| crystal | case | method | remark | net number of Ir atoms deposited per unit area per cycle at 100 °C [atoms/nm²] | net number of Ir atoms deposited per unit area per cycle at 200 °C [atoms/nm²] |
|---|---|---|---|---|---|
| thermal ALD of Ir on Ir(211) from Ir(CH2CHCHCH2)Cp, then N2H4 | doses: 10 Pa for 2 s then 100 Pa for 10 s, with 5 s purges | a mean-field microkinetic model on optB88-vdW//rev-vdW-DF2 (worse than guessing on published processes) | this model missed its lab check; every site acts as a step edge in the model; the precursor already loosens a ligand as it lands; the model has no sink for the precursor's carbon, so any that stays limits growth; self-limited growth, with solid C favoured | 5.5 | 0.31 |